Simulation summary

Al2AgCo (space group #123)
functional: r2SCAN+SOC
orbital moments (spins along a, Co): 0.023 μB

Ag6PtPd2 (space group #12)
functional: r²SCAN
field gradient Vzz (Pt): 1.77 ×10²¹ V/m²
field gradient's asymmetry (Pt): 0.03

CrAlS3 (space group #36)
functional: r2SCAN+SOC
magnetic anisotropy constant: 0.025 MJ/m³
magnetic anisotropy energy: 0.015 meV per magnetic atom

AuRhNi14 (space group #38), Mössbauer hyperfine parameters of 197Au
functional: r²SCAN
quadrupole splitting (Au): -0.96 mm/s
field gradient Vzz (Au): -8.81 ×10²¹ V/m²
field gradient's asymmetry (Au): 0.43

Nb8Ir (space group I4/mmm)
functional: r²SCAN
field gradient Vzz (Ir): 26.6 ×10²¹ V/m²
field gradient's asymmetry (Ir): 0.00
quadrupole coupling size (Ir): 526 MHz
highest NQR line (Ir): 263 MHz

spinel V2FeO4
functional: PBE0
energy of formation: -2.49 eV/atom

PbI2 on TiNBr
functional: r2SCAN+rVV10
interface dipole: -0.002 eV

KMn(PO4)2 (space group P-1)
functional: r2SCAN+SOC
magnetic anisotropy constant: 0.024 MJ/m³
magnetic anisotropy energy: 0.023 meV per magnetic atom

Ga4AuIrY2 (space group #38), Mössbauer hyperfine parameters of 197Au
functional: r²SCAN
quadrupole splitting (Au): 1.64 mm/s
field gradient Vzz (Au): 15.1 ×10²¹ V/m²
field gradient's asymmetry (Au): 0.36

USm2Ca3P6 (space group #12)
functional: r²SCAN
remark: 4f levels left out
formation energy with spin-orbit coupling: -1.491 eV/atom

ordered Mg0.25Zn0.75Se (space group #121)
functional: r²SCAN
hole polaron mass: 0.96 m_e

CsPtS2O8 (space group #2), 300 K
functional: r²SCAN
frequency below which heat is carried (90%): 379 cm-1

CuNbO3 (space group P21/c), W on Nb's site, in the growth that favours it most
functional: r2SCAN with HSE06 band edges
remark: further charges may be stable
formation energy with Fermi level at valence band top (charge +1): -0.37 eV
formation energy with Fermi level at valence band top (charge 0): 1.38 eV

SrTeSe3 (space group Pnma), Se vacancy, site 4c at 0.47 0.25 0.12
functional: HSE
remark: further charges may be stable
transition level above valence band (+2/0): 0.13 eV
transition level below conduction band (+2/0): 0.22 eV

C7H2Ag2O6 (space group #15), electrons as charge carriers
functional: r2SCAN+SOC
remark: The electrons are so heavy that they may hop rather than move in bands, which the calculation assumes
highest power factor over relaxation time (900 K): 9.7 ×10¹⁰ W/(m K² s)

Sn6Ir4La (space group #121)
functional: r²SCAN
field gradient Vzz (Ir): -7.00 ×10²¹ V/m²
field gradient's asymmetry (Ir): 0.56

MnBaS3 (space group #15)
functional: r²SCAN
Neel temperature: 73 K
mean field temperature: 193 K
Curie Weiss temperature: -188 K
magnon bandwidth: 37 meV
fastest magnon speed: 15 km/s

SnIn2ZnP4 (space group #121), vacant P site
functional: HSE
transition level above valence band (+1/0): 0.83 eV
transition level below conduction band (+1/0): 0.63 eV
transition level above valence band (0/-1): 0.87 eV
transition level below conduction band (0/-1): 0.59 eV

PtRhCr2 (space group #25)
functional: r²SCAN
field gradient Vzz (Pt): 6.32 ×10²¹ V/m²
field gradient's asymmetry (Pt): 0.85

TiO2(100) (P4_2/mnm) with a GeO2(10-11) (P3_121) overlayer
functional: r2SCAN+rVV10
work of separation: 1.16 J/m²
interface dipole: -0.17 eV

Al5InSr2Ba3 (space group #187)
functional: r²SCAN
field gradient Vzz (In): -5.20 ×10²¹ V/m²
field gradient's asymmetry (In): 0.00

double perovskite MoFeCa2O6
functional: r2SCAN+U
mean Bader basin volume (Ca): 11.3 Å³
mean Bader basin volume (Fe): 7.5 Å³
mean Bader basin volume (Mo): 9.1 Å³
mean Bader basin volume (O): 12.7 Å³

MnW4V5 (space group #123)
functional: r²SCAN
elastic constant (C44): 55.4 GPa
elastic constant (C66): 41.2 GPa

rhombohedral lanthanum aluminum oxide (space group #167), Sr atom occupying a La lattice site
functional: PBE0
transition level above valence band (+1/0): 0.47 eV
transition level above valence band (0/-1): 0.58 eV

β-germanium(IV) sulfide, Sm atom occupying a Ge lattice site, lattice site 4e (0.17, 0.69, 0.78), growth environment where the defect forms most readily
functional: r2SCAN+rVV10 with HSE06 band edges
formation energy with Fermi level at valence band top (charge +3): 0.50 eV

Bi2Se3 on GeI2
functional: HSE06 with a spin-orbit shift
calculated lower sheet's gap: 2.665 eV
calculated upper sheet's gap: 0.792 eV

LaIrSn5 (space group P4/mmm)
functional: r²SCAN
field gradient Vzz (Ir): 3.70 ×10²¹ V/m²
field gradient's asymmetry (Ir): 0.00

AuBi5Na2O11 (space group #127)
functional: r²SCAN
field gradient Vzz (Au): 31.1 ×10²¹ V/m²
field gradient's asymmetry (Au): 0.00

Cu3Ir (space group #166), Mössbauer hyperfine parameters of 193Ir
functional: r²SCAN
quadrupole splitting (Ir): 1.89 mm/s
field gradient Vzz (Ir): 12.2 ×10²¹ V/m²
field gradient's asymmetry (Ir): 0.00

Au4Ag4Pd (space group #139), Mössbauer hyperfine parameters of 197Au
functional: r²SCAN
quadrupole splitting (Au): -0.57 mm/s
field gradient Vzz (Au): -5.25 ×10²¹ V/m²
field gradient's asymmetry (Au): 0.42

PtRhFe2 (space group #123)
functional: r2SCAN+SOC
orbital moments (spins along a, Fe): 0.057 μB

IrNb (space group #11), Mössbauer hyperfine parameters of 193Ir
functional: r²SCAN
quadrupole splitting (Ir): 1.33 mm/s
field gradient Vzz (Ir): 7.70 ×10²¹ V/m²
field gradient's asymmetry (Ir): 0.89